Computed values

La3ZnIn2 [P4/mmm, #123] was studied in r2SCAN, where its La 5d partial density of states at the Fermi level per eV per La atom equals 0.91, its La 4f partial density of states at the Fermi level per eV per La atom equals 0.087, its Zn 3d partial density of states at the Fermi level per eV per Zn atom equals 0.013, its In 5s partial density of states at the Fermi level per eV per In atom equals 0.033 and its In 5p partial density of states at the Fermi level per eV per In atom equals 0.42.
Rh4AgIn5 [P4/mmm] was studied in r2SCAN, where its density of states at the Fermi energy equals 0.36 per eV per atom.
Within r²SCAN+rVV10, C16H24MgN2O8 [P-1, #2] is found to have a heat of formation of -0.47 eV per atom.
Within r2SCAN, Y5Co2Rh [I4/mcm, #140] is found to have a bulk modulus B0 of 70 GPa.
Within r²SCAN+rVV10, FrAt2 [C2/m, #12] is found to have a Fr-site Vzz of 6.29 ×10²¹ V/m² and a Fr quadrupolar asymmetry parameter ηQ of 0.22.
Within r2SCAN, K2LuIrO6 [Fm-3m, #225] is found to have a volume dependence of the magnetic moment, ∂ln m/∂ln V of 0.65 and a bulk modulus of elasticity of 137 GPa.
Within r2SCAN, Mo3Rh2Ir3 [Immm, #71] is found to have an interband contribution to ε2 at 3 eV of 29 and an interband contribution to ε2 at 5 eV of 9.3.
Within r²SCAN+rVV10, La2CoInBi [P4/mmm, #123] is found to have a La 5d PDOS per atom integrated over occupied states of 2.2, a mean energy of the filled lanthanum 5d states measured from the Fermi level of -2.43 eV, a La 4f PDOS per atom integrated over occupied states of 0.3, a mean energy of the filled lanthanum 4f states measured from the Fermi level of -1.63 eV, a Co 3d PDOS per atom integrated over occupied states of 8.0 and a mean energy of the filled cobalt 3d states measured from the Fermi level of -2.09 eV.
Within r2SCAN, CaIn2S4 [P4122, #91] is found to have a Ca-site Vzz of -0.54 ×10²¹ V/m², a Ca quadrupolar asymmetry parameter ηQ of 0.91, a magnitude of CQ(Ca) of 0.534 MHz and a highest NQR transition frequency for Ca of 0.104 MHz.
CdTeAt [C2/m] was studied in r²SCAN+rVV10 shifted to the HSE06 gap, where its long-wavelength index of refraction equals 2.67, its electronic dielectric constant equals 7.13, its RI at 589 nm equals 3.11, its optical birefringence (λ → ∞) equals 0.621, its birefringence value (Δn) at λ = 589 nm equals 0.895 and its energy at which direct absorption first reaches 1 per micrometre equals 2.16 eV.
Tc2N [P63/mmc] was studied in r2SCAN, where its Tc-site Vzz equals -2.06 ×10²¹ V/m², its Tc quadrupolar asymmetry parameter ηQ equals 0.00, its magnitude of CQ(Tc) equals 6.41 MHz, its highest NQR transition frequency for Tc equals 1.07 MHz, its N-site Vzz equals 1.17 ×10²¹ V/m² and its N quadrupolar asymmetry parameter ηQ equals 0.00.
Ba2CrSnO6 [I4/mmm, #139] was studied in r²SCAN+U, where its separation of the two highest valence bands in the VBM spin channel equals 0.01 eV.